First-principles data

substitutional Cl on one Si site 4.4 Å below the Si-terminated (112) surface of tetragonal MoSi2 | rev-vdW-DF2 (remark: this method missed its lab check on pure metals) | Cl-for-Si substitutional energy with μ(Cl) = E(HCl, gas) − ½E(H2, gas) and μ(Si) = E(solid Si) per atom: 3.52 eV
monoclinic HfO2, C at the O position paired with C at the O position, charge -1, spin 1/2, on the O site with 4 Hf at a mean 2.20 Å and the O site with 3 Hf at a mean 2.08 Å, about C1 symmetry, nucleus: Hf with 6 O at 2.02 to 2.51 Å and 1 C at 2.23 Å, 2.23 Å from the atom with the most spin | PBEsol on HSE06 geometries | N↑ − N↓ in the atom's Voronoi cell: 0.080 electrons
HfOsSi (P-62m) | r2SCAN with spin–orbit coupling (remark: not checked against measurements; the phonons aren't converged; the lattice has imaginary phonons at 295 K in one or more functionals) | ρλ along the a axis at constant λ: 37.3 ×10⁻¹⁶ Ω m² | product of bulk resistivity and electron mean free path for current along c, with constant mean free path: 6.75 ×10⁻¹⁶ Ω m² | orientation-averaged ρ₀λ figure of merit in the constant-mean-free-path approximation: 14.9 ×10⁻¹⁶ Ω m²
amorphous InGaZnO4, O atom (bonded to 1 In, 1 Ga and 1 Zn; to 2 In, 1 Ga and 1 Zn without the defect; 2.95 Å from the defect) at an O vacancy (charge 0; the missing O was bonded to 2 In and 2 Zn; nearest metals In at 1.4 Å, Zn at 1.8 Å, In at 2.4 Å, Zn at 2.8 Å and In at 3.8 Å) | LAK on r2SCAN geometries (remark: such values missed their lab check; a learned potential made the glass) | ¹⁷O QCC (C_Q): 4.48 MHz
self-standing TiO2(100) film of 6 cationic layers derived from the bulk brookite structure, indexed in a 9.2 × 5.4 × 5.1 Å basis, double-sided replacement of oxygen with NH, 1 per side per 28 Å² cell | r2SCAN+rVV10 (remark: not checked against measurements; these methods wrongly put other TiO2 phases below rutile) | energy relative to the bulk rutile (P42/mnm) phase and free NH3 and H2O at 0 K: 577.3 meV per cation | ΔE_bulk of the parent crystal vs. rutile (P42/mnm): -15.8 meV per cation
the aqueous cleavage of the Si-O bond of Si(NHSiH3)(OSiH3)(OH)-OSiH3 (a cluster model of silicon oxynitride) by acid hydrolysis with H3O⁺, 3 further explicit waters, etchant at 1 mol/L, associative path | ωB97M-V/SMD//B3LYP-D4 (remark: this method missed its lab check; the change with temperature is unreliable) | Gibbs free energy barrier at 80 °C (largest rise from the reactants or any preceding minimum): 66.0 kJ/mol | log10 k (Eyring, per bond, k in s⁻¹, 80 °C, 1 M etchant): 3.1 | Gibbs free energy barrier at 160 °C (largest rise from the reactants or any preceding minimum): 81.3 kJ/mol | log10 k (Eyring, per bond, k in s⁻¹, 160 °C, 1 M etchant): 3.2
the aqueous cleavage of the Si-H bond of Si(GeH3)F2-H (a cluster model of SiGe) by water, 3 further explicit waters, in pure water, associative path | DLPNO-CCSD(T)/CBS//B3LYP-D4 plus ωB97M-V/SMD solvation (remark: this method missed its lab check) | Gibbs free energy barrier at 25 °C (largest rise from the reactants or any preceding minimum): 76.7 kJ/mol | log10 k (Eyring, per bond, k in s⁻¹, 25 °C, pure water): -0.6
halite-type GaN with scandium replacing 12.5% of the host cations, cell and ions relaxed to zero stress, single Ga42Sc6N48 SQS cell | DFT-PBEsol (remark: the same calculation in HSE06 missed its lab check) | calculated VBM–CBM gap (counting any defect levels): 1.08 eV